- freestanding (101)-oriented HfO<sub>2</sub> thin film 8 cation layers thick, cut from the ferroelectric orthorhombic Pca2_1 phase, polar axis c, with 1 × (O²⁻ added on the positive face and O²⁻ taken off on the negative face) per 36 Å² cell: r2SCAN+rVV10 (remark: not checked against measurements; the k-mesh can miss a band edge) surface ionization energy at the positive end of the polarization 6.51 eV, E<sub>vac</sub> − E<sub>VBM</sub> at the negative polar surface 5.19 eV, electron affinity (EA) on the face with positive polarisation charge 2.87 eV, EA (negative polar face) 1.56 eV, calculated VBM–CBM gap (counting any surface states) 3.6 eV
- free-standing (011) slab of monoclinic (P21/c) ZrO<sub>2</sub> with 8 cation layers, in-plane lattice relaxed, with areas as cut, bare: r2SCAN+rVV10 (remark: not checked against measurements; the k-mesh can miss a band edge) average ionization potential of the two surfaces 6.48 eV, χ (mean of both faces) 2.20 eV, calculated VBM–CBM gap (counting any surface states) 4.3 eV
- free-standing (001) slab of monoclinic (P21/c) Hf<sub>0.5</sub>Zr<sub>0.5</sub>O<sub>2</sub> with 6 cation layers, Hf and Zr in alternate planes, with 1 HF taken up on each face per 27 Å² cell: r2SCAN+rVV10 (remark: the same calculation in HSE06 missed its lab check; sensitive to the arrangement of H; the k-mesh can miss a band edge) ionization energy from the bulk VBM at the surface with the higher vacuum level 7.88 eV, bulk-referenced ionization potential on the side with the lower vacuum level 7.77 eV